HSE06 predicts that the (101) surface of Sr2SbBr [I41/amd] (17.5 Å film) has a theoretical E_g^dir of 1.860 eV.